Computed values

Task: estimate the HSE06+D3(BJ)//r2SCAN+rVV10 result for In_6 on hydroxylated m-HfO$_{2}$(-111) (2.3 terminal and 2.3 bridging OH groups per nm²) (most favorable adsorption geometry found, cluster unreacted with the surface) (remark: the same calculation in r2SCAN+rVV10 missed its lab check).
Answer: −E$_{form}$ per atom of the adsorbed cluster, relative to isolated adatoms (positive = stable) 0.46 eV, E$_{b}$/n relative to isolated gas-phase atoms (positive = bound) 1.99 eV and dissociation energy into adsorbed 4-atom and 2-atom clusters 1.18 eV

Q: What does DFT-PBEsol give for the clean RuAl(110) surface with an adsorbed Co_4 cluster (most favorable adsorption geometry found, cluster unreacted with the surface) (remark: the same calculation in r2SCAN+rVV10 missed its lab check; a larger cell may hold a lower, longer shape)?
A: The −E$_{form}$ per atom of the adsorbed cluster, relative to isolated adatoms (positive = stable) is 0.27 eV, the dissociation energy for loss of one atom as an isolated adatom is 0.69 eV, the formation energy per metal atom (reference: bulk metal) is 0.83 eV, the E$_{b}$/n relative to isolated gas-phase atoms (positive = bound) is 4.99 eV and the dissociation energy into adsorbed 2-atom and 2-atom clusters is 1.13 eV.

Q: What does r2SCAN+rVV10 give for Mg_4 on a bare (110)-oriented rutile TiO$_{2}$ substrate (most favorable adsorption geometry found, cluster unreacted with the surface) (remark: this method missed its lab check; depends on the slab's thickness)?
A: The −E$_{form}$ per atom of the adsorbed cluster, relative to isolated adatoms (positive = stable) is -0.12 eV, the dissociation energy for loss of one atom as an isolated adatom is -0.41 eV, the formation energy per metal atom (reference: bulk metal) is -0.53 eV, the E$_{b}$/n relative to isolated gas-phase atoms (positive = bound) is 2.35 eV and the dissociation energy into adsorbed 2-atom and 2-atom clusters is -0.78 eV.